{"compound": "HI* → H* + I* on CO-precovered Ru(0001) (9.8 CO/nm²)", "system": "slab cell with a surface area of 1.02 nm²", "method": "RPBE//rev-vdW-DF2", "remark": "the saddle is mainly another motion than the bond's breaking", "reverse Ea relative to isolated adsorbed products [eV]": 1.62}
{"compound": "the reaction TiI4* + H* → TiI3* + HI* on Al-terminated γ-TiAl(110) precovered with 8.8 H per nm²", "system": "1.37 nm² cell", "method": "harmonic transition-state theory on rev-vdW-DF2", "remark": "this method missed its lab check on clean surfaces' barriers; the barrier may be too high, as the path starts above the reactants' lowest state; the layer rearranges into a higher form than its reference, and a lower one may exist; the path's real top is probably higher; only an estimate, as no saddle converged; may be too fast, as any rise to the separated fragments isn't counted", "log10 of the forward reaction rate per site in s⁻¹ at unit coverages and 200 °C": -13.9, "log10 of the forward reaction rate per site in s⁻¹ at unit coverages and 300 °C": -9.1, "log10 of the forward reaction rate per site in s⁻¹ at unit coverages and 400 °C": -5.7}
{"compound": "amorphous ternary oxide containing gallium and zinc in a mole ratio of 2 to 1", "system": "Zn atom (bonded to 4 O; 3.36 Å from the defect) at interstitial H (charge -1; as H on metal; nearest metals Zn at 1.6 Å, Ga at 1.9 Å, Ga at 2.9 Å, Ga at 2.9 Å and Ga at 3.0 Å)", "method": "LAK on r2SCAN geometries", "remark": "such values missed their lab check; a learned potential made the glass; usually not the lowest form at this charge", "⁶⁷Zn NQCC (C_Q) [MHz]": 26.1}
{"compound": "6.5 H atoms nm⁻² on initially bare Si₀.₅Ge₀.₅(100) with p(2×2) buckled dimers", "system": "removal of one surface atom as GeH(g), 1.23 nm² slab cell", "method": "RPBE//r2SCAN+rVV10", "remark": "not checked against measurements; an upper bound; one random arrangement of the alloy", "ΔE_removal at the most favorable site found, with any ligands drawn from the surface [eV]": 4.77}
{"compound": "MoOCl₄ on NH-precovered Mo(321) (10.8 NH/nm²)", "system": "slab cell with a surface area of 1.11 nm²", "method": "rev-vdW-DF2", "remark": "the layer rearranges into a higher form than its reference, and a lower one may exist; a pose with a barely broken bond is lower; an adsorbed state may be short-lived", "net Bader charge of the adsorbate [e]": -2.00, "Δφ on adsorption [eV]": 2.19, "largest harmonic frequency of the adsorbed species [1/cm]": 515}
{"compound": "amorphous MgSiO3", "system": "reaction Si-O + HCl → Si-Cl + H-O of one molecule with one Si-O bond, at one 1.6 Å bond picked as typical, with the attacked Si bonded to 4 O, and the leaving O to 1 Si and 2 Mg at angles of 103° and 137° to the bond", "method": "r2SCAN on r2SCAN+rVV10 geometries", "remark": "the same calculation in r2SCAN+rVV10 missed its lab check on reaction energies; a learned potential made the glass; other bonds change too; the search is unsure in glasses with a metal; the molecule splits at another bond first; counted from a lower form of the glass", "energy of reaction from the separated gas molecule and glass, negative when energetically favored [eV]": 0.66}
{"compound": "bare (111) surface of cubic bixbyite In₂O₃", "system": "F atom (bonded to Mo, and to In of the surface; one of 2 alike) of intact adsorbed MoF6, θ = 0.56 nm⁻²", "method": "PBEsol ΔSCF on r2SCAN+rVV10 geometries", "remark": "not checked against measurements; partly dissociated, with a bond stretched by over 18%; at best metastable, as a reacted form is lower; a bond of the surface opens", "F 1s binding energy shift relative to F bonded to Mo in gas-phase MoF₆ [eV]": -4.07}
{"compound": "Zr₄Al₃ intermetallic", "space_group": "P6/mmm", "system": "one excess Zr atom, having replaced one Al by kick-out, that Al pushed off its site", "method": "r2SCAN", "Ω_rel (supercell size: 189 sites) [Å3]": 31.7, "nearest defect atom–Al distance [Å]": 2.78}
{"compound": "adsorbate-free hexagonal-phase La₂O₃(0001)", "system": "ordered monolayer of the sulfonic acid C18H38O3S (R-SO3H → RSO3* + H*, R = octadecyl, H* on a surface anion), Γ = 3.74 molecules nm⁻², 2/cell", "method": "BEEF-vdW on rev-vdW-DF2 geometries", "remark": "not checked against measurements; includes a rearrangement of the surface", "reaction energy per molecule relative to the uncoated surface and gas-phase molecules (negative = favorable) [eV]": -3.48}
{"compound": "amorphous InGaZnO_x (In/Ga/Zn molar ratio 2/3/1)", "system": "O atom (bonded to 3 In and 1 Ga; to 2 In and 1 Ga without the defect; 3.52 Å from the defect) at an O vacancy (charge +2; the missing O was bonded to 1 In and 2 Ga; nearest metals Ga at 2.0 Å, In at 2.0 Å, Ga at 3.0 Å, Ga at 3.1 Å and Ga at 3.5 Å)", "method": "r2SCAN", "remark": "such values missed their lab check; a learned potential made the glass", "¹⁷O quadrupolar coupling constant C_Q [MHz]": 3.11, "electric-field-gradient (EFG) asymmetry η": 0.69}
{"compound": "CO on unpassivated, bare Au(111)", "system": "non-dissociative adsorption, θ = 0.86 nm⁻²", "method": "r2SCAN+rVV10", "remark": "the real surface's reconstruction is left out", "net Bader charge of the adsorbate [e]": 0.02, "ΔΦ [eV]": -0.22}
{"compound": "amorphous In-Ga-Zn oxide (In:Ga:Zn = 4:1:1)", "system": "O atom (bonded to 2 In and 2 Ga; 3.68 Å from the defect) at an O vacancy with one H 2.9 Å away (charge -1; as H on metal; the missing O was bonded to 3 In and 1 Zn; the metals nearest to the vacant site are In at 1.9 Å, In at 2.1 Å, Zn at 2.2 Å, In at 2.2 Å and In at 3.6 Å)", "method": "r2SCAN", "remark": "such values missed their lab check; a learned potential made the glass; it may ionize in a larger cell; metals trap two of the electrons, and in HSE06 such forms are almost never as stable as charge +1", "¹⁷O quadrupolar coupling constant C_Q [MHz]": -2.31, "electric-field-gradient (EFG) asymmetry η": 0.71}
{"compound": "bare RuAl(110)", "system": "ordered monolayer of the sulfonic acid C12H26O3S (R-SO3H → RSO3* + ½ H2, R = dodecyl), 3.99 molecules per nm², 1 per cell", "method": "rev-vdW-DF2", "remark": "r2SCAN+rVV10's magnetism here may be an artefact", "gauche defect count of the molecular tails [per cell]": 0, "mean number of adsorbate–substrate bonds [per molecule]": 3, "O–Al adsorption bond length (O of the molecule, Al of the surface) [Å]": 1.98, "mean O_ads–Ru_surf bond length [Å]": 2.30}
{"compound": "m-HfO₂(1̄11) + 3.1 HCl nm⁻² (added to the bare surface)", "system": "recoil ejection of HfCl from the surface, simulated at 0 K in a 1.31 nm² cell, one trajectory: HfCl (5 Hf-O bonds to the surface, Hf 2.47 Å below the highest atom) kicked as a whole along the outward normal with 25.35 eV, the departing fragment being the kicked atoms plus any ligands held on them, less any that have broken away", "method": "r2SCAN molecular dynamics", "backward pull on the departing fragment at 277.3 fs [eV/Å]": -1.89, "backward pull on the departing fragment at 317.8 fs [eV/Å]": -0.56}
{"compound": "Si₂CN₄ (silicon carbodiimide nitride)", "space_group": "Aea2", "system": "Pt-on-C substitution", "method": "r2SCAN", "remark": "the spin is unsure", "Pt site-projected magnetic moment inside the PAW augmentation sphere, defect charge -1 [Bohr magnetons]": 0.41, "Pt site-projected magnetic moment inside the PAW augmentation sphere, defect charge -2 [Bohr magnetons]": 0.92, "Pt site-projected magnetic moment inside the PAW augmentation sphere, defect charge -3 [Bohr magnetons]": 0.62}
{"compound": "amorphous ternary oxide containing gallium and zinc in a mole ratio of 5 to 1", "system": "O atom (bonded to 3 Ga; 3.79 Å from the defect) at interstitial H (charge +1; as a hydroxyl; nearest metals Ga at 2.4 Å, Ga at 2.4 Å, Ga at 2.4 Å, Ga at 2.5 Å and Ga at 2.9 Å)", "method": "r2SCAN", "remark": "such values missed their lab check; a learned potential made the glass", "¹⁷O quadrupolar coupling constant C_Q [MHz]": 5.06, "electric-field-gradient (EFG) asymmetry η": 0.47}
{"compound": "bulk InP (F-43m) in which Al substitutes for 6.25% of the In (N_Al = 1.2×10²¹ cm⁻³)", "system": "periodically arranged neutral impurities, cell dimensions from r2SCAN+rVV10 for the undoped crystal, no spin-orbit interaction", "method": "r2SCAN", "remark": "not checked against measurements", "VBM shift upon doping, with host-core alignment [eV]": -0.045, "spectral weight retained by the valence band edge [%]": 97, "Al contribution to the valence band maximum [%]": 0.6, "host-core-aligned shift of the conduction band minimum (CBM) with doping [eV]": 0.019, "spectral weight retained by the conduction band edge [%]": 100, "CBM weight on Al [%]": 1.5}
{"compound": "3C-SiC", "space_group": "F-43m", "system": "Mn on Si's site, 3C polytype, charge +1, spin 1, about Td symmetry, nucleus: Mn with 4 C at 1.92 Å, part of the defect and with the most spin", "method": "DD-PBE0 on HSE06 geometries", "remark": "not checked against measurements; may be spin-contaminated", "e²Qq/h (⁵⁵Mn) [MHz]": 0.00}
{"compound": "amorphous InGaZnO_x (In/Ga/Zn molar ratio 3/1/2)", "system": "O atom (bonded to 3 In and 1 Ga; to 2 In and 1 Ga without the defect; 2.28 Å from the defect) at interstitial H (charge -1; as H on metal; nearest metals Ga at 1.7 Å, In at 1.9 Å, In at 2.3 Å, Zn at 3.2 Å and Ga at 3.5 Å)", "method": "LAK on r2SCAN geometries", "remark": "such values missed their lab check; a learned potential made the glass; usually not the lowest form at this charge", "¹⁷O quadrupolar coupling constant C_Q [MHz]": 2.49}
{"compound": "gas-phase reaction MgCpMe → MgCp + Me", "method": "a collision-limit estimate on ωB97M(2)//PBE0-D3(BJ)", "remark": "not checked against measurements", "upper-bound log10 k(p→∞) at 200 °C, with k in s⁻¹": -12.2, "upper-bound log10 k(p→∞) at 300 °C, with k in s⁻¹": -7.0, "upper-bound log10 k(p→∞) at 400 °C, with k in s⁻¹": -3.4}
{"compound": "diamond cubic Si", "space_group": "Fd-3m", "system": "Au on Si's site next to N on Si's site, in its lowest form at each charge", "method": "HSE06", "remark": "the spin is unsure", "defect level E(0/-1) − Ev, hydrostatic strain with ΔV/V₀ = -1.5% [eV]": 0.738, "defect level E(0/-1) − Ev, hydrostatic strain with ΔV/V₀ = +1.5% [eV]": 0.737, "charge transition level ε(0/-1) relative to the VBM at -2% biaxial strain in the (001) plane, most favorable defect orientation [eV]": 0.545, "charge transition level ε(0/-1) relative to the VBM at +2% biaxial strain in the (001) plane, most favorable defect orientation [eV]": 0.479, "thermodynamic transition level (0/-1) relative to the valence band maximum, uniaxial stress along [110] giving -1% strain, energetically preferred orientation [eV]": 0.632, "thermodynamic transition level (0/-1) relative to the valence band maximum, uniaxial stress along [110] giving +1% strain, energetically preferred orientation [eV]": 0.710}
{"compound": "hydroxyl-covered anatase TiO₂(001) with a terminal OH density of 4.7 × 10¹⁴ cm⁻²", "system": "Ti atom (in I2Ti; bonded to 2 I, and to 2 O of the surface) of the adsorbed product of the step O-H* + O-TiI3* → (O)2TiI2* + HI (earlier: TiI4 binds at O-H and loses I as HI), θ = 0.78 nm⁻²", "method": "PBEsol ΔSCF on r2SCAN+rVV10 geometries", "remark": "its lab check passed, but had no case like this; the real surface's full reconstruction is left out; the product may have lower forms; less sure for a transition metal in a compound", "titanium 2p3/2 core-electron binding energy shift (ΔCEBE) from the same level in the substrate [eV]": -0.86}
{"compound": "gaseous SiMe3(OEt)", "system": "name: ethoxytrimethylsilane", "method": "G0W0@ωB97X-D3(BJ)//ωB97X-D3(BJ)", "remark": "not checked against measurements", "IE of occupied level 14, numbered from the top with degenerate levels merged [eV]": 20.4, "IE of occupied level 15, numbered from the top with degenerate levels merged [eV]": 22.1, "IE of occupied level 16, numbered from the top with degenerate levels merged [eV]": 22.9, "IE of occupied level 17, numbered from the top with degenerate levels merged [eV]": 24.1, "IE of occupied level 18, numbered from the top with degenerate levels merged [eV]": 30.8}
{"compound": "amorphous InGaZnO_x (In/Ga/Zn molar ratio 3/2/1)", "system": "O atom (bonded to 3 Ga; 3.60 Å from the defect) at interstitial H (charge -1; as a hydroxyl; nearest metals Ga at 2.6 Å, Ga at 2.6 Å, In at 2.6 Å, Ga at 2.6 Å and In at 2.7 Å)", "method": "LAK on r2SCAN geometries", "remark": "such values missed their lab check; a learned potential made the glass; it may ionize in a larger cell; metals trap two of the electrons, and in HSE06 such forms are almost never as stable as charge +1", "¹⁷O quadrupolar coupling constant C_Q [MHz]": 5.73}